Computed values

r2SCAN run on W (bcc) sigma-5 (310)[001] symmetric tilt boundary containing Zn, substituting for W 2.1 Å from the boundary plane, one solute atom per 0.79 nm² (remark: this method missed its lab check) finished: segregation energy ΔE_seg from a bulk W substitutional site (negative if bound) = -0.26 eV